According to r²SCAN+rVV10, the palladium(110)/single-layer WSi2N4 contact has an unrelaxed interfacial cleavage energy of 0.749 J/m^2, an interlayer spacing at the contact of 2.352 angstrom, a contact work function of 4.910 eV and a sheet-induced vacuum level shift of -1.012 eV.

According to r²SCAN+rVV10, the nickel(100)/single-layer platinum diselenide contact has an unrelaxed interfacial cleavage energy of 1.862 J/m^2, an interlayer spacing at the contact of 2.056 angstrom, a contact work function of 5.095 eV and a sheet-induced vacuum level shift of -0.061 eV.